NaBa31Ti7PN32 (space group P1) / r2SCANh / net moment: 0.0 μB/atom
K₇LaIrTa₇O₂₄ (space group F222) / r²SCAN / net moment: 0.0 μB/atom
In₂CrTe₄ (space group C2) / r²SCAN (remark: the magnetic order is undecided) / net moment: 0.0 μB/atom
ThHfO₄ (space group C2/c) / r²SCAN / net moment: 0.0 μB/atom